transition-state theory on HSE06//r2SCAN+rVV10 with r2SCAN+rVV10's prefactor gives a single Na atom adsorbed on monolayer WS$_2$ (remark: the same calculation in r2SCAN+rVV10 missed its lab check on barriers; only a scale, as the barrier is under 3 kT) a per-path rate constant for hopping in the lowest-barrier direction at 25 °C of 1.5e+11 s⁻¹, a per-path rate constant for hopping in the lowest-barrier direction at 100 °C of 2.6e+11 s⁻¹, a per-path rate constant for hopping in the lowest-barrier direction at 250 °C of 4.9e+11 s⁻¹ and a per-path rate constant for hopping in the lowest-barrier direction at 400 °C of 7.1e+11 s⁻¹.

transition-state theory on PBEsol with r2SCAN+rVV10's prefactor gives a single Si atom adsorbed on clean InAs(110) (remark: the same calculation in r2SCAN+rVV10 missed its lab check on barriers; the adatom is metastable, as it's lower once it enters or rearranges the surface) a per-path rate constant for hopping in the lowest-barrier direction at 25 °C of 3.8 s⁻¹, a per-path rate constant for hopping in the lowest-barrier direction at 100 °C of 1100 s⁻¹, a per-path rate constant for hopping in the lowest-barrier direction at 250 °C of 670000 s⁻¹ and a per-path rate constant for hopping in the lowest-barrier direction at 400 °C of 2.4e+07 s⁻¹.